Calculated properties

* interstitial Nb solute atom in hydrogen-containing amorphous silicon nitride (SiN:H, 20% H), total charge +2, E_F halfway between the band edges, sample mean over cells with the metal at each cell's lowest-energy site: r2SCAN+rVV10 on r2SCAN geometries (remark: not checked against measurements; the glass is a bond-switching model) E_sol vs. bulk Nb 2.33 eV, dissolution energy with respect to a free Nb atom -4.44 eV